Crystal	Symmetry	System	Functional	Remark	Surface energy [J/m²]
Zr4WZn3	P4/mmm	(110) surface, 9.5 Å film	r²SCAN	-	1.9
Co2P2Zr	P-3m1	(11-20) face, 3.6 Å film	GGA-PBEsol	-	2.1
AsYZr	P4/nmm	(100) face, 6.1 Å film	r²SCAN	-	1.5
In2MoO8Te	Cmmm	(010) face, 6.9 Å film	r2SCAN+D3(BJ)-ATM	-	0.5
AsTiV	P4/nmm	(100) face, 5.3 Å film	HSE	doubtful: it includes the strain energy of another functional's geometry	2.3
FePt3	I4/mmm	(100) face, 5.8 Å film	DFT-LDA	doubtful: it includes the strain energy of another functional's geometry	2.7
Pt3Si4Zr2	Cmce	(110) face, 10.1 Å film	SevenNet-l3i5 (machine-learned potential)	-	1.2
Ag3La4Sn	I4/mmm	(100) face, 13.5 Å film	vdW-DF3-opt2	doubtful: it includes the strain energy of another functional's geometry	0.9
HfMoZnZr	F-43m	(110) face, 4.7 Å film	GGA-PBEsol	-	2.0
Ta3GeSi5	C2	(001) surface, 13.2 Å film	rev-vdW-DF2	doubtful: it includes the strain energy of another functional's geometry	2.6
CuPd2Sc	I4/mmm	(100) face, 10.1 Å film	HSE	doubtful: it includes the strain energy of another functional's geometry	1.6
NiPt2Si3Ti3	Imm2	(100) face, 8.1 Å film	BEEF-vdW	doubtful: it includes the strain energy of another functional's geometry	2.1
CaRhSiN	P4/nmm	(100) surface, 3.9 Å film	r²SCAN	-	1.4
PdTa8	I4/mmm	(100) face, 9.6 Å film	DFT-LDA	doubtful: it includes the strain energy of another functional's geometry	3.7
Pd2AsTe	P-6m2	(11-20) surface, 4.0 Å film	PET-MAD-S 1.6 (machine-learned potential)	-	0.5
Ca2Ni2Zn	Immm	(100) face, 4.1 Å film	HSE	doubtful: it includes the strain energy of another functional's geometry	0.8